Simulation summary

When a Zn atom (bonded to 4 O; 3.24 Å from the defect) at an O vacancy (charge 0; the missing O was bonded to 3 In and 1 Zn; nearest metals In at 2.0 Å, Zn at 2.4 Å, In at 2.5 Å, In at 2.5 Å and In at 3.0 Å) in amorphous oxide with a metal composition of In:Ga:Zn = 1:3:6 is calculated with DFT (r2SCAN) (remark: not checked against measurements; a learned potential made the glass; it may ionize in a larger cell; with the core hole its sign may differ), the initial-state chemical shift of the Zn 1s binding energy from its mean in the defect-free film is 0.25 eV and the ΔEB(Zn 1s, initial state) with respect to the same site in the defect-free cell is 0.10 eV.